Calculations on intermetallic FeMn2PtNi4 [Pmmm, no. 47] with r²SCAN+rVV10 (remark: not the ground state) yield a density of electronic states g(E) within roughly 0.2 eV on either side of the Fermi level of 0.426 states/eV per atom, a degree of spin polarisation around EF of -25.51 % and a largest local spin magnetic moment μ_spin of 3.760 Bohr magnetons.

With PBEsol, we obtain for intermetallic La3Zn2Cd4 [C2/m, no. 12] a density of electronic states g(E) within roughly 0.2 eV on either side of the Fermi level of 0.762 states/eV per atom.

With OFR2, we obtain for ordered Mg3Ga0.5Al0.5 [P4/mmm, no. 123] a mean atomic volume of 20 A^3/atom.

With r²SCAN-L, we obtain for Ti3Co2Au3 [P-62m] (+2.25% shear strain between [11-20] and [0001]) a density of electronic states g(E) within roughly 0.2 eV on either side of the Fermi level of 0.735 states/eV per atom.